DFT results

orthorhombic Ni₃Ge₂ [No. 51] by r2SCAN -> C11 310 GPa, C12 109 GPa, C13 115 GPa, C22 308 GPa, C23 129 GPa, C33 262 GPa
monoclinic C₄H₆N₄O [No. 14] by r²SCAN+rVV10 -> C46 0.1 GPa
Y6Sb2As3Te [C2/m] by r²SCAN+rVV10 -> C44 76.7 GPa, C55 43.0 GPa, C66 39.3 GPa, C15 17.0 GPa, C25 -10.1 GPa, C35 -8.1 GPa
Sc5Zn2Te [I4/mcm] by r2SCAN -> C11 131 GPa, C12 33.0 GPa, C13 51.7 GPa, C33 112 GPa, C44 53.1 GPa, C66 41.5 GPa
MnMoTeO6 [P21212] by r²SCAN+U+rVV10 -> C11 153 GPa, C12 75.4 GPa, C13 37.0 GPa, C22 148 GPa, C23 20.1 GPa, C33 86.8 GPa
USn3 [Pm-3m] by r2SCAN -> C11 95.7 GPa, C12 49.3 GPa, C44 36.0 GPa
orthorhombic Y₆RhAg₅ [No. 65] by r2SCAN -> C11 116 GPa, C12 54.5 GPa, C13 61.9 GPa, C22 118 GPa, C23 62.7 GPa, C33 105 GPa
monoclinic Sc₄BiSb₂Se [No. 10] by r2SCAN -> C46 15.8 GPa